DFT results

* Mg2CdO3 (P-3m1): r2SCAN lattice thermal conductivity in its best direction at 300 K by the Boltzmann equation in r2SCAN 11.67 W/(m K)
* rhombohedral Ba3La(BO3)3 (R-3, No. 148), temperature: 300: r2SCAN lattice thermal conductivity in its best direction at 300 K by the Boltzmann equation in r2SCAN 0.94 W/(m K), mean lattice thermal conductivity with one isotope of each element at 300 K by the Boltzmann equation in r2SCAN 0.81 W/(m K), share of the heat-carrying phonons' scattering that is by four-phonon collisions at 300 K by the Boltzmann equation in r2SCAN 23.1 %, free path beyond which half of the heat is carried at 300 K by the Boltzmann equation in r2SCAN 10.4 nm, lattice thermal conductivity along a at 300 K by the Boltzmann equation in r2SCAN 0.74 W/(m K), lattice thermal conductivity along b at 300 K by the Boltzmann equation in r2SCAN 0.74 W/(m K)
* orthorhombic BaMg(TeO3)2 (Pnma, No. 62), temperature: 300: r2SCAN lattice thermal conductivity in its best direction at 300 K by the Boltzmann equation in r2SCAN 2.16 W/(m K), mean lattice thermal conductivity with one isotope of each element at 300 K by the Boltzmann equation in r2SCAN 1.35 W/(m K), share of the heat-carrying phonons' scattering that is by four-phonon collisions at 300 K by the Boltzmann equation in r2SCAN 16.0 %, free path beyond which half of the heat is carried at 300 K by the Boltzmann equation in r2SCAN 14.8 nm, lattice thermal conductivity along a at 300 K by the Boltzmann equation in r2SCAN 0.97 W/(m K), lattice thermal conductivity along b at 300 K by the Boltzmann equation in r2SCAN 2.16 W/(m K)
* tetragonal MgCd2As2 (I41/acd, No. 142), temperature: 300: r2SCAN lattice thermal conductivity in its best direction at 300 K by the Boltzmann equation in r2SCAN 0.79 W/(m K), mean lattice thermal conductivity with one isotope of each element at 300 K by the Boltzmann equation in r2SCAN 0.75 W/(m K), share of the heat-carrying phonons' scattering that is by four-phonon collisions at 300 K by the Boltzmann equation in r2SCAN 14.4 %, free path beyond which half of the heat is carried at 300 K by the Boltzmann equation in r2SCAN 43.1 nm, lattice thermal conductivity along a at 300 K by the Boltzmann equation in r2SCAN 0.79 W/(m K), lattice thermal conductivity along b at 300 K by the Boltzmann equation in r2SCAN 0.79 W/(m K)